{"formula": "polar o-ZrO2 with 6.25% of the cations replaced by Mn and 3.12% of the O sites left vacant as compensation", "case": "stress-free, one quasi-random Zr30Mn2O62 cell, single domain, axis 1 the long one and 3 along the polarization as counted from fluorite", "xc": "HSE06", "remark": "not checked against measurements", "piezoelectric constant e33 [C m⁻²]": -1.01, "piezoelectric constant e31 [C m⁻²]": -1.60, "piezoelectric constant e32 [C m⁻²]": -1.63, "piezoelectric constant e15 [C m⁻²]": -0.26, "piezoelectric constant e24 [C m⁻²]": 0.53}
{"formula": "wz-Al0.75Sc0.25N with a cation-site B concentration of 2.08%", "case": "stress-free, one quasi-random Al35Sc12BN48 cell, single domain", "xc": "r2SCAN+rVV10", "remark": "not checked against measurements", "piezoelectric constant e33 [C m⁻²]": 2.28, "piezoelectric constant e31 [C m⁻²]": -0.71, "piezoelectric constant e15 [C m⁻²]": -0.23, "e31,f piezoelectric coefficient of a substrate-clamped film [C m⁻²]": -1.92}
{"formula": "polar o-ZrO2 with 12.5% of the cations replaced by Sb and 3.12% of the O sites left vacant as compensation", "case": "stress-free, one quasi-random Zr28Sb4O62 cell, single domain, axis 1 the long one and 3 along the polarization as counted from fluorite", "xc": "r2SCAN+rVV10", "remark": "not checked against measurements; functionals disagree widely", "piezoelectric constant e33 [C m⁻²]": -2.39}
{"formula": "hafnium-doped wurtzite AlN (6.25% of the cation sites) with 2.08% compensating cation vacancies", "case": "(0001) film at +2% biaxial strain, one quasi-random Al44Hf3N48 cell, single domain", "xc": "r2SCAN+rVV10", "remark": "not checked against measurements", "piezoelectric constant e33 [C m⁻²]": 2.23, "piezoelectric constant e31 [C m⁻²]": -0.48, "piezoelectric constant e15 [C m⁻²]": -0.18, "e31,f piezoelectric coefficient of a substrate-clamped film [C m⁻²]": -1.38}
{"formula": "wurtzite AlN with 37.5% Mg and 12.5% Mo on the cation sublattice", "case": "stress-free, one quasi-random Al24Mg18Mo6N48 cell, single domain", "xc": "HSE06", "remark": "not checked against measurements; an electronic state is unsure", "piezoelectric constant e33 [C m⁻²]": 2.41, "piezoelectric constant e31 [C m⁻²]": -0.37, "piezoelectric constant e15 [C m⁻²]": -0.24, "e31,f piezoelectric coefficient of a substrate-clamped film [C m⁻²]": -1.82}
{"formula": "polar orthorhombic ZrO2 with Te substituting for 6.25% of the cations", "case": "stress-free, one quasi-random Zr30Te2O64 cell, single domain, axis 1 the long one and 3 along the polarization as counted from fluorite", "xc": "r2SCAN", "remark": "not checked against measurements", "piezoelectric constant e33 [C m⁻²]": -1.02, "piezoelectric constant e31 [C m⁻²]": -1.83, "piezoelectric constant e32 [C m⁻²]": -1.48, "piezoelectric constant e15 [C m⁻²]": -0.31, "piezoelectric constant e24 [C m⁻²]": 0.73}
{"formula": "w-GaN", "case": "(0001) film at +3% biaxial strain, single domain", "xc": "LDA", "remark": "not checked against measurements", "piezoelectric constant e33 [C m⁻²]": 1.15, "piezoelectric constant e31 [C m⁻²]": -0.18, "piezoelectric constant e15 [C m⁻²]": -0.17, "e31,f piezoelectric coefficient of a substrate-clamped film [C m⁻²]": -0.47}
{"formula": "wz-GaN with a cation-site La concentration of 4.17%", "case": "stress-free, one quasi-random Ga46La2N48 cell, single domain", "xc": "r2SCAN", "remark": "not checked against measurements", "piezoelectric constant e33 [C m⁻²]": 0.78, "piezoelectric constant e31 [C m⁻²]": -0.42, "piezoelectric constant e15 [C m⁻²]": -0.34, "e31,f piezoelectric coefficient of a substrate-clamped film [C m⁻²]": -0.64}
{"formula": "polar o-HfO2 with 6.25% of the cations replaced by Be and 3.12% of the O sites left vacant as compensation", "case": "stress-free, one quasi-random Hf30Be2O62 cell, single domain, axis 1 the long one and 3 along the polarization as counted from fluorite", "xc": "r2SCAN", "remark": "not checked against measurements", "piezoelectric constant e33 [C m⁻²]": -1.10, "piezoelectric constant e31 [C m⁻²]": -1.64, "piezoelectric constant e32 [C m⁻²]": -1.25, "piezoelectric constant e15 [C m⁻²]": -0.08, "piezoelectric constant e24 [C m⁻²]": 0.69}
{"formula": "wurtzite AlN co-doped with 2.08% C and 2.08% O on the anion sublattice", "case": "stress-free, Al48CN46O cell, single domain", "xc": "r2SCAN", "remark": "not checked against measurements", "piezoelectric constant e33 [C m⁻²]": 1.32, "piezoelectric constant e31 [C m⁻²]": -0.59, "piezoelectric constant e15 [C m⁻²]": -0.28, "e31,f piezoelectric coefficient of a substrate-clamped film [C m⁻²]": -0.97}
{"formula": "wurtzite AlN with Zn on 4.17% of the cation sites and Zr on 4.17% of the cation sites", "case": "stress-free, one quasi-random Al44Zn2Zr2N48 cell, single domain", "xc": "LDA", "remark": "not checked against measurements", "piezoelectric constant e33 [C m⁻²]": 1.80, "piezoelectric constant e31 [C m⁻²]": -0.68, "piezoelectric constant e15 [C m⁻²]": -0.37, "e31,f piezoelectric coefficient of a substrate-clamped film [C m⁻²]": -1.32}
{"formula": "polar o-HfO2 with 6.25% of the cations replaced by Sr and 3.12% of the O sites left vacant as compensation", "case": "(111) film at +2% biaxial strain, one quasi-random Hf30Sr2O62 cell, single domain, axis 1 the long one and 3 along the polarization as counted from fluorite", "xc": "PBEsol", "remark": "not checked against measurements; the polar phase is strongly distorted", "piezoelectric constant e33 [C m⁻²]": -1.38, "piezoelectric constant e31 [C m⁻²]": -1.79, "piezoelectric constant e32 [C m⁻²]": -1.95, "piezoelectric constant e15 [C m⁻²]": -0.28, "piezoelectric constant e24 [C m⁻²]": 0.42}
{"formula": "polar orthorhombic ZrO2 with Ge substituting for 6.25% of the cations", "case": "(111) film at +2% biaxial strain, one quasi-random Zr30Ge2O64 cell, single domain, axis 1 the long one and 3 along the polarization as counted from fluorite", "xc": "LDA", "remark": "not checked against measurements", "piezoelectric constant e33 [C m⁻²]": -2.13, "piezoelectric constant e31 [C m⁻²]": -2.05, "piezoelectric constant e32 [C m⁻²]": -2.41, "piezoelectric constant e15 [C m⁻²]": -0.30, "piezoelectric constant e24 [C m⁻²]": 1.10}
{"formula": "ZrO2:(Ba,Nb) in the polar Pca2₁ phase, on 3.12% and 6.25% of cation sites respectively", "case": "stress-free, one quasi-random Zr29Nb2BaO64 cell, single domain, axis 1 the long one and 3 along the polarization as counted from fluorite", "xc": "HSE06", "remark": "not checked against measurements", "piezoelectric constant e33 [C m⁻²]": -1.69, "piezoelectric constant e31 [C m⁻²]": -2.85, "piezoelectric constant e32 [C m⁻²]": -2.04, "piezoelectric constant e15 [C m⁻²]": -0.34, "piezoelectric constant e24 [C m⁻²]": 0.78}
{"formula": "polar orthorhombic Hf0.5Zr0.5O2 with Ce substituting for 6.25% of the cations", "case": "(111) film at -1% biaxial strain, one quasi-random Hf15Zr15Ce2O64 cell, single domain, axis 1 the long one and 3 along the polarization as counted from fluorite", "xc": "PBEsol", "remark": "not checked against measurements", "piezoelectric constant e33 [C m⁻²]": -1.62, "piezoelectric constant e31 [C m⁻²]": -1.27, "piezoelectric constant e32 [C m⁻²]": -1.57, "piezoelectric constant e15 [C m⁻²]": -0.14, "piezoelectric constant e24 [C m⁻²]": 0.75}
{"formula": "wz-GaN with a cation-site Dy concentration of 33.3%", "case": "stress-free, one quasi-random Ga32Dy16N48 cell, single domain", "xc": "PBEsol", "remark": "not checked against measurements", "piezoelectric constant e33 [C m⁻²]": 1.73, "piezoelectric constant e31 [C m⁻²]": -0.62, "piezoelectric constant e15 [C m⁻²]": -0.33, "e31,f piezoelectric coefficient of a substrate-clamped film [C m⁻²]": -1.57}
{"formula": "ZrO2 in the polar orthorhombic Pca2_1 structure doped with Si at 3.12% of cation sites and containing uncompensated O vacancies at 1.56% of O sites", "case": "stress-free, one quasi-random Zr31SiO63 cell, single domain, axis 1 the long one and 3 along the polarization as counted from fluorite", "xc": "r2SCAN+rVV10", "remark": "not checked against measurements", "piezoelectric constant e33 [C m⁻²]": -1.77, "piezoelectric constant e31 [C m⁻²]": -1.45, "piezoelectric constant e32 [C m⁻²]": -1.56, "piezoelectric constant e15 [C m⁻²]": -0.26, "piezoelectric constant e24 [C m⁻²]": 1.12}
{"formula": "wurtzite GaN with 12.5% Li and 12.5% Ta on the cation sublattice", "case": "stress-free, one quasi-random Ga36Li6Ta6N48 cell, single domain", "xc": "r2SCAN+rVV10", "remark": "not checked against measurements; functionals disagree widely", "piezoelectric constant e33 [C m⁻²]": -0.22}
{"formula": "Hf0.5Zr0.5O2 (polar orthorhombic, No. 29) doped with Gd on 3.12% of cation sites and F on 1.56% of anion sites", "case": "stress-free, one quasi-random Zr16Hf15GdO63F cell, single domain, axis 1 the long one and 3 along the polarization as counted from fluorite", "xc": "r2SCAN+rVV10", "remark": "not checked against measurements", "piezoelectric constant e33 [C m⁻²]": -1.53, "piezoelectric constant e31 [C m⁻²]": -1.59, "piezoelectric constant e32 [C m⁻²]": -1.65, "piezoelectric constant e15 [C m⁻²]": -0.24, "piezoelectric constant e24 [C m⁻²]": 0.68}
{"formula": "polar orthorhombic (Pca21) HfO2 with Mg on 3.12% of the cation sites and compensating vacancies on 1.56% of the O sites", "case": "(001) film at 0% biaxial strain, one quasi-random Hf31MgO63 cell, single domain, axis 1 the long one and 3 along the polarization as counted from fluorite", "xc": "PBEsol", "remark": "not checked against measurements", "piezoelectric constant e33 [C m⁻²]": -1.20, "piezoelectric constant e31 [C m⁻²]": -1.40, "piezoelectric constant e32 [C m⁻²]": -1.35, "piezoelectric constant e15 [C m⁻²]": -0.22, "piezoelectric constant e24 [C m⁻²]": 0.65}
{"formula": "layer-doped Pca21 ZrO2 (Y cation fraction 6.25%, adjacent cation planes parallel to the ab plane filled in succession, charge compensated by vacancies on 1.56% of the O sublattice)", "case": "stress-free, Zr30Y2O63 cell, single domain, axis 1 the long one and 3 along the polarization as counted from fluorite", "xc": "PBEsol", "remark": "not checked against measurements", "piezoelectric constant e33 [C m⁻²]": -0.71, "piezoelectric constant e31 [C m⁻²]": -0.43, "piezoelectric constant e32 [C m⁻²]": -1.62, "piezoelectric constant e15 [C m⁻²]": -0.05, "piezoelectric constant e24 [C m⁻²]": 1.02}
{"formula": "wurtzite AlN with 16.7% Mg and 16.7% Hf on the cation sublattice", "case": "(0001) film at +2% biaxial strain, one quasi-random Al32Mg8Hf8N48 cell, single domain", "xc": "LDA", "remark": "not checked against measurements", "piezoelectric constant e33 [C m⁻²]": 3.43, "piezoelectric constant e31 [C m⁻²]": -0.72, "piezoelectric constant e15 [C m⁻²]": -0.18, "e31,f piezoelectric coefficient of a substrate-clamped film [C m⁻²]": -3.47}
{"formula": "HfO2:(In,Ta) in the polar Pca2₁ phase, on 3.12% and 3.12% of cation sites respectively", "case": "stress-free, one quasi-random Hf30InTaO64 cell, single domain, axis 1 the long one and 3 along the polarization as counted from fluorite", "xc": "HSE06", "remark": "not checked against measurements", "piezoelectric constant e33 [C m⁻²]": -1.33, "piezoelectric constant e31 [C m⁻²]": -2.05, "piezoelectric constant e32 [C m⁻²]": -1.43, "piezoelectric constant e15 [C m⁻²]": -0.33, "piezoelectric constant e24 [C m⁻²]": 0.53}
{"formula": "wurtzite AlN with 33.3% Ca and 16.7% V on the cation sublattice", "case": "stress-free, one quasi-random Al24Ca16V8N48 cell, single domain", "xc": "HSE06", "remark": "not checked against measurements", "piezoelectric constant e33 [C m⁻²]": 0.91, "piezoelectric constant e31 [C m⁻²]": -0.56, "piezoelectric constant e15 [C m⁻²]": -0.21, "e31,f piezoelectric coefficient of a substrate-clamped film [C m⁻²]": -0.93}
{"formula": "polar o-HfO2 with 6.25% of the cations replaced by La and 1.56% of the O sites left vacant as compensation", "case": "(111) film at +2% biaxial strain, one quasi-random Hf30La2O63 cell, single domain, axis 1 the long one and 3 along the polarization as counted from fluorite", "xc": "LDA", "remark": "not checked against measurements", "piezoelectric constant e33 [C m⁻²]": -1.45, "piezoelectric constant e31 [C m⁻²]": -2.06, "piezoelectric constant e32 [C m⁻²]": -1.70, "piezoelectric constant e15 [C m⁻²]": -0.31, "piezoelectric constant e24 [C m⁻²]": 0.70}
{"formula": "polar o-phase (Pca21) Hf0.5Zr0.5O2 containing uncompensated O vacancies at a site concentration of 1.56%", "case": "(001) film at 0% biaxial strain, one quasi-random Hf16Zr16O63 cell, single domain, axis 1 the long one and 3 along the polarization as counted from fluorite", "xc": "PBEsol", "remark": "not checked against measurements", "piezoelectric constant e33 [C m⁻²]": -1.61, "piezoelectric constant e31 [C m⁻²]": -1.44, "piezoelectric constant e32 [C m⁻²]": -1.56, "piezoelectric constant e15 [C m⁻²]": -0.22, "piezoelectric constant e24 [C m⁻²]": 0.72}
{"formula": "polar orthorhombic (Pca21) HfO2", "case": "(111) film at +3% biaxial strain, single domain, axis 1 the long one and 3 along the polarization as counted from fluorite", "xc": "LDA", "remark": "not checked against measurements", "piezoelectric constant e33 [C m⁻²]": -1.54, "piezoelectric constant e31 [C m⁻²]": -2.55, "piezoelectric constant e32 [C m⁻²]": -1.72, "piezoelectric constant e15 [C m⁻²]": -0.42, "piezoelectric constant e24 [C m⁻²]": 0.78}
{"formula": "polar orthorhombic HfO2 with Ti substituting for 6.25% of the cations", "case": "(001) film at -2% biaxial strain, one quasi-random Hf30Ti2O64 cell, single domain, axis 1 the long one and 3 along the polarization as counted from fluorite", "xc": "r2SCAN", "remark": "not checked against measurements", "piezoelectric constant e33 [C m⁻²]": -0.64, "piezoelectric constant e31 [C m⁻²]": -1.33, "piezoelectric constant e32 [C m⁻²]": -1.62, "piezoelectric constant e15 [C m⁻²]": -0.15, "piezoelectric constant e24 [C m⁻²]": 0.83}
{"formula": "polar orthorhombic (space group No. 29) ZrO2 co-substituted with Y (6.25% of cation sites) and Gd (6.25% of cation sites) plus compensating O-site vacancies (3.12% of O sites)", "case": "stress-free, one quasi-random Zr28Y2Gd2O62 cell, single domain, axis 1 the long one and 3 along the polarization as counted from fluorite", "xc": "PBEsol", "remark": "not checked against measurements; a more distorted form of the stress-free polar phase is lower", "piezoelectric constant e33 [C m⁻²]": -0.95, "piezoelectric constant e31 [C m⁻²]": -0.14, "piezoelectric constant e32 [C m⁻²]": -1.08, "piezoelectric constant e15 [C m⁻²]": 0.03, "piezoelectric constant e24 [C m⁻²]": 0.84}
{"formula": "polar o-phase of Hf0.5Zr0.5O2 (Pca2₁)", "case": "(111) film at -1% biaxial strain, one quasi-random Hf16Zr16O64 cell, single domain, axis 1 the long one and 3 along the polarization as counted from fluorite", "xc": "PBEsol", "remark": "not checked against measurements", "piezoelectric constant e33 [C m⁻²]": -1.60, "piezoelectric constant e31 [C m⁻²]": -1.32, "piezoelectric constant e32 [C m⁻²]": -1.60, "piezoelectric constant e15 [C m⁻²]": -0.19, "piezoelectric constant e24 [C m⁻²]": 0.74}
{"formula": "wurtzite GaN with 8.33% Zn and 8.33% Ti on the cation sublattice", "case": "stress-free, one quasi-random Ga40Zn4Ti4N48 cell, single domain", "xc": "r2SCAN+rVV10", "remark": "not checked against measurements", "piezoelectric constant e33 [C m⁻²]": 0.90, "piezoelectric constant e31 [C m⁻²]": -0.43, "piezoelectric constant e15 [C m⁻²]": -0.26, "e31,f piezoelectric coefficient of a substrate-clamped film [C m⁻²]": -0.70}
{"formula": "polar orthorhombic (space group No. 29) ZrO2 co-substituted with Gd (12.5% of cation sites) and Ti (6.25% of cation sites) plus compensating O-site vacancies (3.12% of O sites)", "case": "stress-free, one quasi-random Zr26Gd4Ti2O62 cell, single domain, axis 1 the long one and 3 along the polarization as counted from fluorite", "xc": "r2SCAN", "remark": "not checked against measurements; the polar phase is strongly distorted", "piezoelectric constant e33 [C m⁻²]": -0.57, "piezoelectric constant e31 [C m⁻²]": -0.71, "piezoelectric constant e32 [C m⁻²]": -0.59, "piezoelectric constant e15 [C m⁻²]": 0.02, "piezoelectric constant e24 [C m⁻²]": 0.78}